{"formula": "PbBiO2F", "sg": "P4/nmm", "xc": "optB86b-vdW", "D_calc [g/cm³]": 9.00}
{"formula": "RaBa2Cl6", "sg": "P-3m1", "xc": "r²SCAN0", "formation energy per atom [eV atom⁻¹]": -3.00}
{"formula": "Ga5As3Te3", "sg": "Pmm2, No. 25", "xc": "r²SCAN+rVV10", "D_calc [g/cm³]": 5.52, "E_hull (compound itself excluded from the hull) [meV/atom]": 17, "cohesive energy of the solid [eV atom⁻¹]": 3.29}
{"formula": "LiCd2AlS4", "sg": "Pm, No. 6", "xc": "HSEsol", "V/N [Å^3/atom]": 21.8}
{"formula": "Sc3Al(BO3)4", "sg": "R32", "xc": "r2SCAN", "magnetic moment per atom [μB/atom]": 0.00}
{"formula": "Tl3POS3", "sg": "P-1, No. 2", "xc": "r2SCAN", "D_calc [g/cm³]": 6.05, "cohesive energy of the solid [eV atom⁻¹]": 3.45}
{"formula": "LiPdCrF6", "sg": "P-31c", "xc": "r²SCAN+U", "calculated minimum vertical gap between the valence and conduction bands [eV]": 2.05}
{"formula": "Na2CaSb2", "sg": "P4/mbm, No. 127", "xc": "HSE06", "calculated band-gap energy [eV]": 0.20}
{"formula": "NaGeO(AsO4)", "sg": "Pna2_1, No. 33", "xc": "r2SCAN", "magnetic moment per atom [μB/atom]": 0.00}
{"formula": "Na4TeO5", "sg": "P-1, No. 2", "xc": "HSE06", "calculated minimum vertical gap between the valence and conduction bands [eV]": 4.17}
{"formula": "MgMnS2", "sg": "C2/c", "xc": "HSE06", "calculated band-gap energy [eV]": 3.02}
{"formula": "Li4GeV2SiO10", "sg": "P-4m2, No. 115", "xc": "r²SCAN+U", "maximum local magnetic moment [μ_B]": 0.71, "μ_0M_s [T]": 0.00, "lowest energy among non-FM spin configurations, referenced to FM [meV per magnetic atom]": -1}